{"formula": "Mg4CaS5", "sg": "C2/m", "xc": "DFT-r2SCAN", "formation energy [eV atom⁻¹]": -1.81}
{"formula": "ZnPd2Hf", "sg": "P4/mmm", "xc": "DFT-r2SCAN", "mean Hf Bader volume [Å^3]": 13.0, "mean Pd Bader volume [Å^3]": 19.4, "mean Zn Bader volume [Å^3]": 13.0}
{"formula": "K3VO3Se", "sg": "P21/m", "xc": "DFT-r2SCAN", "number of electrons in occupied 4p states per Se atom": 5.0, "VBM-referenced center of mass of the occupied Se 4p partial DOS [eV]": -0.76}
{"formula": "BaMg2Si2", "sg": "P21/m", "xc": "DFT-r2SCAN", "average Bader charge of Ba [e]": 1.17, "average Bader charge of Mg [e]": 1.50, "average Bader charge of Si [e]": -2.08}
{"formula": "YLa2P2", "sg": "P4/mbm", "xc": "r2SCAN+rVV10", "CIELAB lightness L*": 65, "CIELAB a*": -2, "color parameter b*": -6, "chroma (C*_ab)": 7}
{"formula": "NaTl5Cl6", "sg": "C2/m", "xc": "r2SCAN+rVV10", "number of electrons in occupied 6s states per Tl atom": 1.9, "VBM-referenced center of mass of the occupied Tl 6s partial DOS [eV]": -3.42, "number of electrons in occupied 6p states per Tl atom": 0.8, "number of electrons in occupied 3p states per Cl atom": 5.5, "VBM-referenced center of mass of the occupied Cl 3p partial DOS [eV]": -2.06}
{"formula": "PdTi2", "sg": "Cmcm", "xc": "DFT-r2SCAN", "ρλ figure of merit along the worst transport axis [×10⁻¹⁶ Ω m²]": 36.1}
{"formula": "antifluorite dimagnesium stannide", "xc": "DFT-HSE06", "theoretical smallest valence-to-conduction band separation at the same k-point [eV]": 2.05, "theoretical band gap including spin-orbit coupling [eV]": 0.00, "lab value": "smallest direct gap 1.2 eV, band gap 0.36 eV"}